DFT results

aqueous [Co(OH)$_{4}$]²⁻ ion, tetrahedral, quartet
functional: B3LYP-D4/C-PCM with no outer waters
cobalt–hydroxide bond length: 1.998 angstrom

(100)-oriented Si$_{0.5}$Ge$_{0.5}$ with a 2×1 surface whose dimer atoms each carry one H, etch step (*GeH)(*Si)2SiH + H2O(g) → (*Si)2SiH(OH) + *GeH2 (H2O breaking the Si-Ge dimer bond), at the Si that starts bonded to H at 1.49, Si at 2.35, Si at 2.36 and Ge at 2.46 Å, whose 2.46 Å bond breaks, 1.22 nm² cell
functional: r²SCAN+rVV10
remark: one random arrangement of the alloy
length of the newly formed Si–O bond in the product: 1.66 angstrom
length of the newly formed Ge–H bond in the product: 1.53 angstrom

gaseous MoF(OH)⁺, quartet, cation of: fluoro(hydroxo)molybdenum
functional: ωB97X-D3(BJ)
Mo Hirshfeld charge: 1.12 e
F Hirshfeld charge: -0.16 e
q$_{Hirshfeld}$(OH): 0.03 e
Hirshfeld atomic spin population of molybdenum: 2.93
Hirshfeld atomic spin population of fluorine: 0.05
Hirshfeld spin density on the hydroxide ligand: 0.02

dried amorphous SiO2, with strained, exposed Si and 1.4 free OH per nm², reaction SiH3Me → SiH2Me* + H* (opening one of the surface's Si-O bonds; SiH3Me = methylsilane), 1.45 nm² cell, gas at 10 Pa
functional: transition-state theory on r²SCAN+rVV10
remark: this method missed its lab check on sticking probabilities; one patch of a glass that a learned potential made; the product can fall back, so it assumes a further step that takes 1 s; the slab has a lower form
log10 of the net turnover frequency in s⁻¹ at 150 °C, neglecting competing reactions: 0.9
log10 of the net turnover frequency in s⁻¹ at 250 °C, neglecting competing reactions: 0.7
log10 of the net turnover frequency in s⁻¹ at 350 °C, neglecting competing reactions: 0.3
log10 of the net turnover frequency in s⁻¹ at 450 °C, neglecting competing reactions: -1.2

Gd-substituted wurtzite GaN (33.3% cation-site substitution), (0001) film at 0% biaxial strain, one quasi-random Ga32Gd16N48 cell
functional: DFT-r2SCAN
remark: not checked against measurements
clamped static relative permittivity perpendicular to the c axis: 12.04
static dielectric constant parallel to c at constant strain, ε$_{∥}$^S: 15.15

bare Cu(111), TaCl5 adsorbed, 0.88 nm² cell
functional: RPBE//r²SCAN+rVV10
remark: not checked against measurements
E$_{ads}$ of the molecule (negative = bound): 0.92 eV

TiN(100) (clean surface), reaction [CHO2]* + MoO2Cl2 → Cl* + [CHO2]MoO2Cl* at a full inhibitor layer of HCOOH (bound by HCOOH → CHO2* + ½ H2; 5.6 per nm²), 1.78 nm² cell
functional: optB88-vdW//r²SCAN+rVV10
remark: not checked against measurements; from a constrained structure, not a true saddle; the constraint may raise the top
saddle-point energy relative to the isolated reactants: 0.26 eV
activation barrier from the adsorbed state: 0.88 eV

amorphous 2:1:1 indium-gallium-zinc oxide, Ga atom (bonded to 4 O; 3.20 Å from the defect) at interstitial H (charge -1; as H on metal; nearest metals In at 1.8 Å, Ga at 2.6 Å, Zn at 2.7 Å, Zn at 2.7 Å and In at 2.7 Å)
functional: DFT-r2SCAN
remark: such values missed their lab check; a learned potential made the glass; usually not the lowest form at this charge; includes a lasting rearrangement of the glass; the sign means little, as η is near 1
⁷¹Ga quadrupole coupling constant (C_Q): 15.6 MHz
electric field gradient asymmetry parameter: 0.96

nickel-doped Hf$_{0.5}$Zr$_{0.5}$O$_{2}$, monoclinic P21/c polymorph, 9.38% cation-site substitution, 4.69% of O sites vacant as compensation, stress-free, one quasi-random Zr15Hf14Ni3O61 cell
functional: r²SCAN+rVV10
calculated density: 7.542 g cm⁻³
ω$_{eff}$ of the polar phonons: 346 cm^-1

amorphous 3:1:2 indium-gallium-zinc oxide, Zn atom (neighbours O at 1.95, 1.99, 2.00, 2.07 and 2.46 Å; nearest metal Ga at 2.94 Å; 2.47 Å from the defect) at interstitial H (charge +1; as a hydroxyl; nearest metals Zn at 2.5 Å, Ga at 2.5 Å, In at 2.6 Å, In at 2.8 Å and In at 2.9 Å)
functional: DFT-r2SCAN
remark: such values missed their lab check; a learned potential made the glass
zinc-67 quadrupolar coupling C_Q: 27.4 MHz
electric field gradient asymmetry parameter: 0.45

CCHCHC on Ru(10$\bar{1}$1)
functional: rev-vdW-DF2
q$_{ads}$ (Bader): -1.11 e
ΔWF on adsorption, 0.93 nm² per adsorbate: -0.50 eV
highest-frequency harmonic mode of the adsorbate: 3050 cm^-1

amorphous Al$_{2}$O$_{3}$ layer between (110)-oriented molybdenum electrodes with an additional 6.2 oxygen atoms per square nanometre, Mo atom (bonded to 11 Mo at 2.52 to 3.18 Å; bonded to the added Mo; in the electrode's outer plane) at Mo on Al's site (1.9 Å into the amorphous Al2O3 from the electrode's outer plane) in a stack
functional: PBEsol ΔSCF on r²SCAN geometries
remark: atoms' shifts narrowly missed their lab check; one small model of the interface; the stack has a lower, rebuilt form; includes a wider rearrangement of the stack
Mo 3d CLS vs. the same atom with the defect absent: -0.30 eV
ΔE$_{B}$^initial(Mo 3d) vs. the same atom without the defect: -0.41 eV
final-state term of ΔE$_{B}$(Mo 3d) relative to the same atom in the defect-free model: 0.11 eV

gaseous WCl2(NH2), name: amidodichlorotungsten
functional: ωB97M-V//ωB97X-D3(BJ)
remark: not checked against measurements
IE_v: 8.03 eV
vertical electron affinity: 0.97 eV

the gas-phase silylation Co(tmeda)Cl2 + SiH4 → Co(tmeda)(SiH3)Cl + HCl, tmeda: tetramethylethylenediamine
functional: PW6B95-D3(BJ)//ωB97X-D3(BJ)
remark: not checked against measurements; the saddle lies below the separated products
Δ‡H at 298 K (quartet path, vs. separated reactants): 146.5 kJ mol⁻¹

gas-phase dissociative ionization e⁻ + GaMe2(OAc) → GaMe(OAc)⁺ + CH3 + 2 e⁻
functional: PBE0-D3(BJ)//ωB97X-D3(BJ)
remark: not checked against measurements
thermochemical threshold E$_{th}$(0 K): 9.57 eV

α-Al2O3 in R-3c, N on O's site next to N on O's site, charge 0, C1 symmetry, atom: one of the defect's two N, with 1 N and 4 Al as neighbours
functional: DFT-r2SCAN
highest local vibrational mode (LVM) frequency with only this atom allowed to move: 760 cm^-1
Einstein-oscillator wavenumber ν̃_E for one atom vibrating along its second-stiffest axis in an otherwise rigid lattice: 648 cm^-1
lowest vibrational wavenumber from the single-atom partial Hessian (all other atoms frozen): 472 cm^-1

BF$_{3}$/m-HfO$_{2}$($\bar{1}$11) (clean surface), coverage 0.76 per nm², intact
functional: rev-vdW-DF2//r²SCAN+rVV10
remark: not checked against measurements
adsorption energy (negative if bound): -2.15 eV

amorphous InGaZnO$_{4}$ surface at a coverage of 6.9 OH per nm², Cl atom (bonded to Zn; accepting 2 H bonds from O) of intact adsorbed ZnCl2, coverage 0.86 per nm²
functional: r²SCAN on r²SCAN+rVV10 geometries
remark: one small patch, and a learned potential made the glass; the surface is metastable, as it has a lower form; a bond of the surface opens
Bader charge on Cl in the ground state: -0.66 e
Bader charge on core-ionised Cl, counting the hole's positive charge: 0.06 e
adsorbate Bader electron gain in the core-hole state (overstates charge transfer): 0.21

the gas-phase dissociative ionization e⁻ + MoMeF3 → MoF3 + CH3⁺ + 2 e⁻
functional: B2GP-PLYP-D3(BJ)//ωB97X-D3(BJ)
remark: not checked against measurements
thermochemical threshold E$_{th}$(0 K): 12.04 eV

W in Im-3m, Li on W's site
functional: RPBE
remark: the same calculation in PBEsol missed its lab check
triply degenerate eigenvalue of the elastic dipole tensor (> 0 for dilatation of the crystal): -5.2 eV

4H-SiC, substitutional Mn on the Si site, 4H polytype, quasi-cubic (k) Si site, charge +1, 2 unpaired electrons, no free-carrier scattering, 1e20 defects/cm³
functional: HSE06 (partly with r²SCAN force constants) + T-matrix and Boltzmann transport
remark: the same calculation in r2SCAN missed its lab check on dopants that give free carriers; the defect's scattering is probably a little low; leaves out scattering by the defect's spin or reorientation; from a small supercell, whose images affect the defect strongly
avg. phonon-defect relaxation rate 1/τ$_{def}$ (f = 2 THz): 0.18 ns⁻¹
avg. phonon-defect relaxation rate 1/τ$_{def}$ (f = 3 THz): 1.1 ns⁻¹
avg. phonon-defect relaxation rate 1/τ$_{def}$ (f = 4 THz): 4.8 ns⁻¹
avg. phonon-defect relaxation rate 1/τ$_{def}$ (f = 6 THz): 160 ns⁻¹
avg. phonon-defect relaxation rate 1/τ$_{def}$ (f = 8 THz): 110 ns⁻¹
avg. phonon-defect relaxation rate 1/τ$_{def}$ (f = 12 THz): 77 ns⁻¹

additional O atom in a-Ta$_{4}$N$_{5}$, mean over cells, no tunneling
functional: r²SCAN + harmonic transition-state theory
remark: not checked against measurements; a most stable site has a host atom moved to another place, and a lower one may have been missed; a lower path may have been missed; for H in metallic glasses such barriers are mostly above the measured ones; a learned potential made the glass; may be off by several orders of magnitude
log10 diffusivity (m²/s, 25 °C): -63.4
log10 diffusivity (m²/s, 100 °C): -52.0
log10 diffusivity (m²/s, 400 °C): -31.8

reaction Ta((CH3)3CN)(N(CH3)2)3(g) + 2 SiH3N(CH3)2(g) → TaSi2(s) + CH3C(CH2)CH3(g) + 4 CH3NCH2(g) + 2 HCN(g) + 15/2 H2(g)
functional: r²SCAN+rVV10//rev-vdW-DF2
remark: this method missed its lab check, putting depositions too far uphill
ΔE$_{rxn}$ (electronic): 10.44 eV
Gibbs free energy of reaction at 200 °C and 1 bar partial pressure of each gas: 1.45 eV
Gibbs free energy of reaction at 300 °C and 1 bar partial pressure of each gas: -0.10 eV
Gibbs free energy of reaction at 400 °C and 1 bar partial pressure of each gas: -1.67 eV

Ti + Hf system (two neutral atoms in free space), lowest electronic state found, relative to the separate atoms
functional: scalar-relativistic PBE0
remark: not checked against measurements; lacks spin-orbit coupling, which matters here
interatomic potential at 1 Å: 128.7 eV
interatomic potential at 1.1 Å: 79.81 eV
interatomic potential at 1.2 Å: 49.55 eV
interatomic potential at 1.3 Å: 29.93 eV
interatomic potential at 1.4 Å: 17.48 eV
interatomic potential at 1.5 Å: 9.686 eV

LaF$_{3}$(0001) slab, reaction La(CH3)* + 2 F* → La vacancy + LaF2(CH3)(g) at a top La atom (originally bonded to 9 F), 1.33 nm² cell
functional: RPBE//r²SCAN+rVV10
remark: not checked against measurements
desorption energy of the etching product: 2.75 eV

Zr$_{3}$Te in I$\bar{4}$, No. 82, r2SCAN structure
functional: LAK + Boltzmann transport with a constant mean free path
remark: the same calculation in r2SCAN missed its lab check
n$_{H}$(295 K) from the magnitude of the mean Hall coefficient: 4.00 ×10²² cm⁻³
Hall mobility at 295 K normalized to a 1 nm mean free path: 0.352 cm²/(V s)

the gas-phase dissociative electron attachment e⁻ + SnCl3(NCO) → SnCl2(NCO)⁻ + Cl
functional: B2GP-PLYP-D3(BJ)//ωB97X-D3(BJ)
remark: not checked against measurements
thermochemical threshold E$_{th}$(0 K): -0.71 eV

silicon adatom on titanium (0001)
functional: r²SCAN+rVV10
remark: this method missed its lab check on barriers
hopping barrier along the easiest diffusion direction: 0.040 eV
E$_{a}$ for exchange with a surface atom: 1.081 eV

amorphous Ga-Zn oxide (Ga:Zn = 1:2), O atom (neighbours Ga at 1.85 Å (which has 4 O), Zn at 1.97 Å (3 O), Zn at 2.06 Å (3 O), Zn at 2.09 Å (5 O); 2.75 Å from the defect) at an O vacancy (charge 0; the missing O was bonded to 1 Ga and 2 Zn; nearest metals Ga at 1.5 Å, Zn at 1.6 Å, Zn at 2.0 Å, Ga at 3.1 Å and Zn at 3.6 Å)
functional: LAK on r²SCAN geometries
remark: such values missed their lab check; a learned potential made the glass; the sign means little, as η is near 1
¹⁷O quadrupolar coupling constant C_Q: 2.58 MHz
electric field gradient asymmetry parameter: 0.92

monoclinic ZrO$_{2}$, substitutional Zn on the Zr site, in its lowest form at each charge
functional: DFT-HSE06
remark: not checked against measurements
relaxation volume for q = -2, E$_{F}$ at the VBM: 1.4 Å3
trace of the relaxation volume tensor for q = -2, E$_{F}$ at the CBM: 2.6 Å3
dE_f/dε_∥ ((001) biaxial strain, tension positive, charge state -2, E$_{F}$ = E$_{VBM}$): -81 meV/%
linear coefficient of E$_{f}$(ε) for uniaxial stress in the [100] direction, ε > 0 in tension, charge state -2, ε$_{F}$ at the VBM: -76 meV/%

GaSb in F-43m, slip by 1/2[1-10] on (110)
functional: PBEsol on r²SCAN geometries
remark: not checked against measurements
unstable stacking fault energy γ$_{usf}$ with relaxation only normal to the slip plane: 1067 mJ/m²

sinoite (Si$_{2}$N$_{2}$O), pair made of antisite O on the N sublattice and the N vacancy, charge -1, spin 1/2, about C1 symmetry, nucleus: Si with 1 O at 1.70 Å, 1 N at 1.88 Å and 2 Si at 2.25 to 2.36 Å, with the most spin
functional: r²SCAN on HSE06 geometries
spin density integrated over the atom's Voronoi cell: 0.338 electrons